DFT results

Tl2FBr (space group P4/mmm) by SevenNet-0 (machine-learned potential) → C44 3.18 GPa
Sn6GeSi9 (space group R3m), -1.5% uniaxial strain along [11-20] by PET-MAD-S 1.6 (machine-learned potential) → volume per atom 25.3 Å^3/atom
Hg3Bi2 (space group Pn-3m) by PBEsol → volume per atom 33.4 Å^3/atom
InAlPAs (space group P3m1) by PET-MAD-S 1.6 (machine-learned potential) → wavenumber of the lowest-lying optical phonon at the Brillouin zone centre (negative if imaginary) 73.06 cm^-1
Ga2PAs (space group Cmm2), -2% uniaxial strain along [100] by PBEsol (remark: doubtful) → electron effective mass m* 0.17 m₀
CdZrBi2 (space group R-3m) by PBE → volume per atom 29.7 Å^3/atom
calcite-type GaBO3 (space group R-3c), -2.4% biaxial strain in the (0001) plane by HSE06@PBE → calculated bandgap 6.42 eV
Sc2NbVMg4Sb4 (space group C222) by PET-OMat-S (machine-learned potential) → E_f -0.08 eV/atom
Sr2TiPbO6 (space group I4/m) by r²SCAN (remark: doubtful: it includes the strain energy of another functional's geometry) → E_f -2.69 eV/atom
CdZnS2 (space group P3m1) by PET-OMat-S (machine-learned potential) → volume per atom 23.1 Å^3/atom
LaBi2Pb (space group P4/mmm) by PET-OMat-S (machine-learned potential) → B_0 50 GPa
InB5P6 (space group P-62m) by PET-OMAD-S (machine-learned potential) (remark: doubtful: it includes the strain energy of another functional's geometry) → E_f 0.25 eV/atom
BiSb3SeTe5 (space group R3m), -1% biaxial strain in the (0001) plane by PBE+D3(BJ) → unit-cell parameter a 4.215 Å, lattice parameter c 59.98 Å, density ρ 6.969 g/cm^3, average nearest-neighbor distance 3.016 Å, shortest Te–neighbor distance in the first coordination shell 2.989 Å, longest Te–X distance (X = first-shell neighbor) 3.220 Å
Rb3ZnCl5 (space group I4/mcm) by PBE (remark: doubtful: it includes the strain energy of another functional's geometry) → E_f -1.76 eV/atom
InTaS2Se2 (space group Pm) by LDA (remark: doubtful: it includes the strain energy of another functional's geometry) → E_f -0.67 eV/atom
VHf2NbO8 (space group I-4) by TPSS → largest on-site spin moment 1.766 μB